reaction Mo((CH3)3CN)2(N(CH3)2)2* → Mo((CH3)3CN)2(CH3NCH2)(N(CH3)2)* + H* on Mo/Si-terminated tetragonal MoSi2(110) by r2SCAN+rVV10//rev-vdW-DF2 (remark: this method puts whole depositions too far uphill) → energy change of the surface reaction, each species adsorbed on its own 0.14 eV
Nb3Al in Pm-3n, free-standing 0.58 nm diameter [110] nanowire, 11 atoms per repeat, as Al3Nb8, 300 K, current along the wire by r²SCAN (remark: not checked against measurements; partly reconstructed from the ideal cut; magnetic here, unlike the bulk, perhaps spuriously; functionals differ widely on its moments; gapped, so only thermal carriers conduct and the value is very unsure) → ballistic Landauer conductance 0.102 G₀, ballistic conductance per unit cross-sectional area 0.0299 ×10¹⁵ S/m², ballistic conductance per unit area normalised by its bulk value 0.0299, electrical conductivity normalized to the bulk value for the same constant relaxation time 0.0146